DFT results

1. ZnSnO2 [P-6m2]: rev-vdW-DF2 V/N 17.5 Å^3/atom
2. L12 Ni3Ge [Pm-3m]: GGA-PBE cell parameter a 3.579 Å, density 9.011 g/cm3, mean nearest-neighbour distance 2.530 Å; vs measured: a = 3.56 Å (L1_2)